{"formula": "monoclinic MoNbS4", "sg": "Cm", "case": "P_S (site 3 of 4), 1/24 substitution", "xc": "r2SCAN+rVV10", "remark": "doubtful: it includes the strain energy of another functional's geometry", "substitution energy [eV]": 2.03}
{"formula": "AlB2-type NbB2", "sg": "P6/mmm", "case": "Ta substituting for Nb, under +1.2% of biaxial strain in the (0001) plane, 1 in 8", "xc": "LDA", "remark": "doubtful: it includes the strain energy of another functional's geometry", "substitution energy [eV]": 0.22}